Relaxed structures from a DFT study of Ag on Si's site at the 90° Shockley partial in Si (Fd-3m)

They can include metastable forms and reference structures, such as a clean host or a free molecule. Learned potentials proposed many of the starting structures, and made any amorphous part.

The defect in the dipole's cell (AgSi575, charge -1), relaxed in r2SCAN:
576
Lattice="18.8602 -18.9094 0.0129 21.0645 18.9094 -0.0214 0 0 15.3992" pbc="T T T"
Si 19.644 -16.152 0.018
Si 21.83 -15.352 0.019
Si 15.074 -13.004 0.012
Si 21.737 -12.997 0.013
Si 17.293 -12.205 0.016
Si 23.92 -12.17 0.011
Si 10.551 -9.881 0.017
Si 17.262 -9.839 0.012
Si 23.89 -9.832 0.007
Si 19.487 -9.053 0.011
Si 19.518 -6.692 0.011
Si 28.308 -5.967 0.018
Si 8.259 -5.889 0.01
Si 15.068 -5.899 0.005
Si 21.746 -5.902 0.008
Si 28.333 -3.64 0.016
Si 34.761 -3.574 0.011
Si 15.166 -3.531 0.004
Si 21.853 -3.542 0.009
Si 3.679 -2.76 0.021
Si 17.44 -2.755 0.005
Si 24.09 -2.757 0
Si 17.742 -0.405 0.013
Si 1.091 0.395 0.031
Si 19.983 0.398 -0.003
Si 20.264 2.748 0.007
Si 34.017 2.697 0.013
Si 7.344 2.791 0.001
Si 13.747 2.898 0.017
Si 29.364 3.371 0.038
Si 22.517 3.538 0.008
Si 36.226 3.541 -0.004
Si 15.955 3.613 0.007
Si 29.377 5.786 0.023
Si 16.014 5.949 0.009
Si 22.621 5.898 0.005
Si 31.615 6.623 0.002
Si 18.225 6.719 0.004
Si 24.868 6.668 0.009
Si 24.894 9.036 0.004
Si 11.641 9.074 -0.01
Si 18.243 9.066 0.006
Si 27.131 9.818 0.014
Si 13.841 9.854 0.024
Si 20.453 9.853 0
Si 20.416 12.209 -0.002
Si 27.103 12.196 0.002
Si 15.997 12.99 0
Si 22.628 12.994 -0.004
Si 22.533 15.353 -0.005
Si 18.082 16.147 -0.005
Si 30.445 -2.749 0.087
Si 3.355 -0.399 0.082
Si 7.635 0.427 0.071
Si 13.808 12.193 0.054
Si 13.35 0.616 0.263
Ag 31.097 -0.413 0.588
Si 11.138 0.618 1.255
Si 11.719 -3.428 1.805
Si 33.314 -0.45 1.808
Si 10.581 2.87 1.759
Si 16.326 -16.144 1.939
Si 18.527 -15.346 1.944
Si 18.426 -12.989 1.938
Si 25.028 -12.958 1.922
Si 13.9 -12.264 1.938
Si 20.632 -12.199 1.936
Si 13.893 -9.871 1.929
Si 20.596 -9.844 1.933
Si 27.189 -9.812 1.905
Si 9.432 -9.052 1.941
Si 16.132 -9.065 1.939
Si 29.407 -9.078 1.926
Si 22.803 -9.045 1.934
Si 29.402 -6.755 1.93
Si 16.165 -6.688 1.941
Si 22.829 -6.696 1.933
Si 9.435 -6.646 1.929
Si 18.411 -5.908 1.937
Si 25.043 -5.917 1.925
Si 11.685 -5.829 1.869
Si 25.128 -3.566 1.932
Si 4.833 -3.538 1.949
Si 18.516 -3.543 1.94
Si 20.767 -2.752 1.93
Si 33.683 -2.771 1.941
Si 14.055 -2.701 1.907
Si 27.709 -0.476 1.909
Si 21.054 -0.401 1.914
Si 23.331 0.38 1.864
Si 37.716 0.406 1.914
Si 23.63 2.731 1.92
Si 4.081 2.76 1.934
Si 16.968 2.76 1.936
Si 32.751 3.361 1.936
Si 19.195 3.549 1.932
Si 25.928 3.47 1.916
Si 6.232 3.609 1.905
Si 12.714 3.735 1.92
Si 25.996 5.85 1.921
Si 32.727 5.78 1.926
Si 19.297 5.906 1.928
Si 12.736 6.043 1.929
Si 21.523 6.697 1.927
Si 8.345 6.774 1.862
Si 14.948 6.753 1.932
Si 28.27 9.011 1.935
Si 14.947 9.083 1.94
Si 21.554 9.057 1.926
Si 23.781 9.842 1.925
Si 17.146 9.865 1.927
Si 17.104 12.211 1.924
Si 23.754 12.208 1.923
Si 19.301 12.997 1.922
Si 25.978 13.004 1.926
Si 19.2 15.348 1.914
Si 21.39 16.145 1.916
Si 21.086 18.505 1.925
Si 31.574 -5.916 1.995
Si 31.493 -3.564 2.014
Si 27.345 -2.816 1.955
Si 7.057 -2.709 1.956
Si 14.53 -0.372 2.008
Si 4.487 0.413 2.001
Si 16.747 0.404 1.959
Si 30.431 2.55 2.019
Si 28.26 6.606 1.952
Si 6.799 -0.341 2.107
Si 29.893 0.234 2.539
Si 11.237 -0.343 3.462
Si 34.353 0.372 3.742
Si 9.473 3.686 3.695
Si 26.089 -9.069 3.839
Si 12.775 -9.039 3.846
Si 12.79 -6.637 3.824
Si 10.658 -2.65 3.753
Si 24.308 -0.414 3.823
Si 36.626 -0.402 3.819
Si 26.541 0.339 3.769
Si 1.109 0.403 3.847
Si 34.012 2.721 3.848
Si 13.688 2.786 3.826
Si 22.527 3.536 3.842
Si 36.229 3.543 3.841
Si 22.63 5.9 3.845
Si 9.453 6.011 3.763
Si 24.88 6.674 3.84
Si 18.232 9.048 3.846
Si 24.911 9.051 3.843
Si 20.443 9.841 3.85
Si 27.152 9.849 3.85
Si 20.408 12.198 3.845
Si 27.146 12.244 3.844
Si 22.617 12.984 3.845
Si 22.516 15.341 3.84
Si 18.09 16.151 3.837
Si 19.651 -16.147 3.869
Si 21.837 -15.344 3.87
Si 15.076 -13.005 3.86
Si 21.737 -12.993 3.862
Si 17.296 -12.209 3.862
Si 23.928 -12.195 3.857
Si 10.547 -9.882 3.863
Si 23.89 -9.852 3.855
Si 17.265 -9.846 3.859
Si 19.488 -9.059 3.858
Si 19.518 -6.7 3.857
Si 26.09 -6.742 3.851
Si 28.305 -6.038 3.857
Si 15.051 -5.872 3.863
Si 21.741 -5.906 3.856
Si 8.322 -5.81 3.862
Si 28.315 -3.732 3.874
Si 21.841 -3.551 3.853
Si 34.781 -3.58 3.855
Si 15.125 -3.494 3.869
Si 8.31 -3.394 3.853
Si 3.654 -2.769 3.864
Si 24.066 -2.765 3.85
Si 17.417 -2.742 3.865
Si 3.341 -0.407 3.869
Si 17.722 -0.391 3.919
Si 13.433 0.427 3.9
Si 19.993 0.397 3.868
Si 20.273 2.749 3.854
Si 26.996 2.671 3.877
Si 7.301 2.892 3.856
Si 15.903 3.561 3.855
Si 29.365 5.787 3.902
Si 15.992 5.914 3.855
Si 31.611 6.621 3.853
Si 18.207 6.697 3.85
Si 11.645 6.78 3.85
Si 11.638 9.101 3.855
Si 13.847 9.85 3.864
Si 13.821 12.181 3.879
Si 16.006 12.985 3.855
Si 30.442 -2.848 4.023
Si 29.336 3.371 3.955
Si 7.712 0.602 4.122
Si 29.86 -0.636 4.705
Si 9.914 0.609 5.124
Si 27.636 -0.626 5.583
Si 10.451 2.853 5.627
Si 11.708 -3.437 5.738
Si 33.44 -0.423 5.728
Si 37.741 0.401 5.732
Si 8.359 6.75 5.714
Si 16.313 -16.153 5.792
Si 18.518 -15.356 5.795
Si 18.419 -12.997 5.791
Si 25.027 -12.944 5.795
Si 13.944 -12.208 5.785
Si 20.626 -12.208 5.789
Si 20.587 -9.854 5.786
Si 13.915 -9.833 5.771
Si 27.196 -9.827 5.759
Si 9.429 -9.056 5.788
Si 22.793 -9.063 5.78
Si 29.401 -9.062 5.793
Si 16.15 -9.049 5.782
Si 9.432 -6.653 5.785
Si 16.178 -6.682 5.778
Si 22.81 -6.718 5.782
Si 29.398 -6.741 5.801
Si 25.018 -5.951 5.777
Si 31.601 -5.992 5.834
Si 18.421 -5.905 5.781
Si 11.679 -5.836 5.762
Si 4.818 -3.556 5.779
Si 25.068 -3.619 5.783
Si 18.526 -3.546 5.779
Si 27.273 -2.913 5.78
Si 20.774 -2.75 5.779
Si 33.704 -2.787 5.785
Si 7.028 -2.713 5.77
Si 14.015 -2.695 5.817
Si 21.059 -0.4 5.786
Si 4.329 0.406 5.819
Si 16.589 0.411 5.844
Si 23.296 0.4 5.763
Si 23.599 2.749 5.779
Si 4.086 2.771 5.782
Si 16.955 2.755 5.783
Si 19.19 3.543 5.775
Si 25.877 3.513 5.774
Si 32.867 3.511 5.795
Si 6.241 3.629 5.8
Si 12.663 3.588 5.753
Si 12.706 5.934 5.76
Si 19.294 5.903 5.774
Si 25.975 5.881 5.775
Si 32.786 5.881 5.78
Si 28.234 6.645 5.796
Si 14.915 6.711 5.777
Si 21.524 6.687 5.771
Si 21.553 9.048 5.771
Si 28.259 9.035 5.78
Si 14.93 9.054 5.785
Si 17.14 9.83 5.771
Si 23.781 9.829 5.77
Si 17.111 12.174 5.764
Si 23.749 12.195 5.766
Si 19.302 12.99 5.77
Si 25.971 12.989 5.767
Si 19.206 15.346 5.761
Si 21.399 16.144 5.767
Si 21.133 18.511 5.759
Si 31.575 -3.67 5.88
Si 6.535 -0.376 5.88
Si 14.267 -0.333 5.946
Si 30.643 2.675 5.887
Si 31.268 0.382 6.226
Si 9.819 -0.373 7.309
Si 10.407 -2.683 7.596
Si 24.414 -0.409 7.647
Si 26.715 0.334 7.559
Si 34.525 0.363 7.627
Si 9.469 3.676 7.586
Si 9.445 5.999 7.64
Si 19.654 -16.15 7.72
Si 21.839 -15.348 7.719
Si 15.074 -12.999 7.716
Si 21.744 -12.99 7.713
Si 17.295 -12.204 7.717
Si 23.927 -12.161 7.712
Si 10.547 -9.87 7.717
Si 17.261 -9.839 7.713
Si 23.9 -9.819 7.708
Si 12.783 -9.055 7.698
Si 19.486 -9.053 7.711
Si 26.107 -9.037 7.685
Si 12.812 -6.67 7.675
Si 19.514 -6.692 7.711
Si 26.126 -6.698 7.699
Si 8.258 -5.888 7.709
Si 15.067 -5.896 7.705
Si 21.74 -5.903 7.708
Si 28.34 -5.932 7.722
Si 28.384 -3.587 7.731
Si 34.807 -3.628 7.686
Si 8.184 -3.514 7.698
Si 15.164 -3.529 7.704
Si 21.839 -3.544 7.71
Si 3.68 -2.763 7.719
Si 17.436 -2.753 7.704
Si 24.07 -2.755 7.702
Si 17.738 -0.403 7.713
Si 36.74 -0.409 7.672
Si 1.118 0.399 7.735
Si 19.977 0.401 7.695
Si 27.017 2.69 7.668
Si 34.023 2.701 7.721
Si 7.345 2.789 7.7
Si 20.258 2.751 7.706
Si 13.748 2.898 7.715
Si 29.332 3.429 7.737
Si 22.51 3.542 7.704
Si 36.232 3.546 7.707
Si 15.955 3.614 7.705
Si 29.36 5.824 7.716
Si 22.617 5.901 7.702
Si 16.014 5.952 7.705
Si 31.609 6.639 7.702
Si 11.648 6.742 7.681
Si 18.226 6.717 7.701
Si 24.864 6.67 7.703
Si 24.892 9.039 7.701
Si 11.644 9.064 7.688
Si 18.244 9.065 7.701
Si 13.849 9.83 7.719
Si 20.455 9.849 7.697
Si 27.128 9.822 7.707
Si 13.826 12.162 7.747
Si 20.419 12.204 7.695
Si 27.101 12.198 7.697
Si 16.02 12.947 7.688
Si 22.63 12.99 7.695
Si 22.534 15.349 7.692
Si 18.106 16.134 7.691
Si 30.6 -2.847 7.842
Si 3.372 -0.4 7.783
Si 7.635 0.426 7.771
Si 13.353 0.615 7.963
Si 31.163 -0.61 8.38
Si 11.139 0.616 8.954
Si 33.359 -0.607 9.395
Si 11.719 -3.425 9.506
Si 10.582 2.868 9.459
Si 16.336 -16.148 9.642
Si 18.534 -15.346 9.643
Si 18.428 -12.989 9.638
Si 25.028 -12.96 9.622
Si 13.898 -12.26 9.638
Si 20.634 -12.198 9.636
Si 13.892 -9.867 9.63
Si 20.598 -9.842 9.632
Si 27.187 -9.82 9.606
Si 16.13 -9.065 9.639
Si 29.405 -9.095 9.624
Si 9.43 -9.045 9.643
Si 22.805 -9.043 9.633
Si 29.399 -6.777 9.631
Si 16.163 -6.688 9.641
Si 22.83 -6.693 9.631
Si 9.434 -6.641 9.63
Si 18.408 -5.908 9.637
Si 25.044 -5.911 9.623
Si 11.685 -5.825 9.569
Si 25.13 -3.56 9.624
Si 4.832 -3.541 9.649
Si 18.509 -3.543 9.64
Si 33.75 -2.901 9.634
Si 20.757 -2.751 9.631
Si 14.056 -2.699 9.609
Si 21.036 -0.398 9.62
Si 27.584 -0.433 9.572
Si 23.303 0.391 9.576
Si 37.746 0.404 9.61
Si 23.618 2.74 9.62
Si 4.084 2.758 9.634
Si 16.968 2.763 9.637
Si 32.736 3.375 9.635
Si 25.912 3.487 9.618
Si 6.233 3.607 9.605
Si 19.195 3.551 9.635
Si 12.716 3.732 9.621
Si 32.722 5.792 9.623
Si 19.296 5.908 9.63
Si 25.988 5.864 9.621
Si 12.737 6.04 9.629
Si 14.951 6.747 9.634
Si 21.524 6.696 9.629
Si 8.345 6.767 9.561
Si 28.264 9.028 9.632
Si 14.952 9.075 9.644
Si 21.553 9.057 9.628
Si 23.781 9.84 9.626
Si 17.152 9.854 9.629
Si 17.113 12.197 9.629
Si 23.753 12.205 9.625
Si 19.308 12.989 9.623
Si 25.979 13 9.626
Si 19.208 15.338 9.618
Si 21.396 16.14 9.617
Si 21.108 18.501 9.62
Si 31.592 -6.014 9.709
Si 27.346 -2.79 9.652
Si 7.057 -2.71 9.657
Si 14.533 -0.371 9.71
Si 4.493 0.412 9.705
Si 16.751 0.407 9.663
Si 30.379 2.643 9.719
Si 28.248 6.632 9.652
Si 31.574 -3.693 9.769
Si 6.802 -0.342 9.809
Si 29.776 0.339 9.968
Si 11.237 -0.342 11.162
Si 34.322 0.337 11.381
Si 9.473 3.684 11.395
Si 26.087 -9.07 11.537
Si 12.775 -9.035 11.547
Si 26.088 -6.744 11.547
Si 12.791 -6.635 11.524
Si 28.302 -6.04 11.549
Si 21.84 -3.549 11.549
Si 24.063 -2.759 11.542
Si 10.658 -2.65 11.454
Si 24.3 -0.405 11.527
Si 36.613 -0.413 11.475
Si 26.523 0.358 11.489
Si 33.999 2.694 11.53
Si 13.688 2.786 11.528
Si 36.218 3.529 11.533
Si 9.453 6.008 11.463
Si 24.88 6.675 11.549
Si 24.911 9.052 11.548
Si 27.146 12.244 11.548
Si 22.617 12.982 11.548
Si 22.515 15.339 11.544
Si 18.102 16.144 11.542
Si 19.655 -16.149 11.569
Si 21.839 -15.345 11.569
Si 15.07 -13.015 11.557
Si 21.737 -12.994 11.562
Si 17.291 -12.215 11.56
Si 23.928 -12.195 11.556
Si 10.548 -9.879 11.563
Si 17.263 -9.85 11.558
Si 23.889 -9.853 11.554
Si 19.486 -9.061 11.557
Si 19.517 -6.701 11.555
Si 15.052 -5.871 11.564
Si 21.74 -5.905 11.554
Si 8.321 -5.81 11.565
Si 28.323 -3.734 11.555
Si 34.803 -3.606 11.594
Si 15.125 -3.493 11.57
Si 8.31 -3.394 11.555
Si 3.653 -2.771 11.566
Si 17.417 -2.74 11.568
Si 3.342 -0.408 11.571
Si 17.724 -0.39 11.626
Si 1.111 0.402 11.55
Si 13.433 0.428 11.601
Si 19.997 0.398 11.582
Si 26.991 2.692 11.573
Si 20.275 2.751 11.558
Si 7.3 2.891 11.556
Si 22.528 3.537 11.551
Si 15.903 3.561 11.558
Si 29.352 5.823 11.603
Si 15.992 5.915 11.56
Si 22.631 5.902 11.55
Si 31.609 6.626 11.556
Si 18.207 6.698 11.555
Si 11.645 6.776 11.55
Si 11.639 9.095 11.557
Si 18.231 9.05 11.556
Si 13.854 9.829 11.577
Si 20.443 9.841 11.554
Si 27.152 9.85 11.556
Si 13.832 12.153 11.611
Si 20.407 12.197 11.552
Si 16.014 12.964 11.564
Si 30.46 -2.874 11.688
Si 29.323 3.434 11.662
Si 7.712 0.601 11.824
Si 29.918 -0.615 12.134
Si 9.914 0.609 12.826
Si 27.734 -0.623 13.221
Si 10.45 2.854 13.328
Si 11.708 -3.438 13.439
Si 33.456 -0.414 13.392
Si 37.703 0.394 13.415
Si 8.359 6.749 13.412
Si 21.107 18.51 13.448
Si 16.308 -16.157 13.483
Si 18.513 -15.359 13.489
Si 18.415 -13.001 13.489
Si 25.026 -12.945 13.495
Si 13.94 -12.215 13.481
Si 20.623 -12.21 13.487
Si 20.586 -9.854 13.485
Si 13.915 -9.838 13.469
Si 27.194 -9.827 13.457
Si 9.431 -9.058 13.491
Si 16.149 -9.051 13.481
Si 22.792 -9.062 13.478
Si 29.399 -9.059 13.489
Si 9.433 -6.655 13.486
Si 16.179 -6.683 13.478
Si 22.812 -6.715 13.479
Si 29.392 -6.738 13.498
Si 31.589 -5.964 13.537
Si 18.423 -5.905 13.48
Si 25.02 -5.945 13.471
Si 11.679 -5.836 13.463
Si 4.818 -3.556 13.481
Si 25.078 -3.608 13.467
Si 18.531 -3.545 13.479
Si 27.284 -2.901 13.458
Si 20.781 -2.751 13.48
Si 33.669 -2.778 13.484
Si 7.027 -2.713 13.471
Si 14.015 -2.695 13.519
Si 21.078 -0.402 13.497
Si 4.325 0.405 13.522
Si 16.589 0.411 13.548
Si 23.326 0.395 13.487
Si 23.611 2.746 13.484
Si 30.634 2.652 13.541
Si 4.084 2.77 13.482
Si 16.956 2.754 13.485
Si 19.191 3.543 13.479
Si 25.89 3.509 13.488
Si 32.856 3.487 13.484
Si 6.24 3.629 13.499
Si 12.662 3.59 13.455
Si 12.705 5.936 13.463
Si 19.295 5.903 13.478
Si 25.98 5.878 13.483
Si 32.786 5.862 13.474
Si 28.239 6.644 13.514
Si 14.915 6.709 13.485
Si 21.525 6.688 13.476
Si 21.554 9.049 13.475
Si 28.261 9.033 13.489
Si 14.931 9.051 13.501
Si 17.137 9.837 13.483
Si 23.781 9.829 13.474
Si 17.104 12.183 13.487
Si 23.749 12.195 13.47
Si 19.297 12.994 13.475
Si 25.971 12.988 13.471
Si 19.203 15.35 13.475
Si 21.396 16.146 13.471
Si 31.522 -3.636 13.607
Si 6.533 -0.376 13.583
Si 14.266 -0.333 13.647
Si 31.281 0.363 13.687
Si 9.818 -0.374 15.01
Si 10.407 -2.684 15.296
Si 26.841 0.301 15.264
Si 9.468 3.679 15.287
Si 9.444 6.003 15.34
Si 12.784 -9.06 15.397
Si 26.093 -9.054 15.382
Si 12.813 -6.673 15.374
Si 26.104 -6.722 15.396
Si 8.185 -3.515 15.398
Si 24.493 -0.42 15.353
Si 36.704 -0.401 15.37
Si 34.478 0.362 15.352
Si 27.047 2.665 15.375
Si 11.647 6.75 15.382
